Calculated properties

Q: What does DFT-PBEsol give for antiperovskite Ti3InN (+4.5% uniaxial strain along [001]) (remark: doubtful)?
A: The E_strain is 4.045 meV per atom.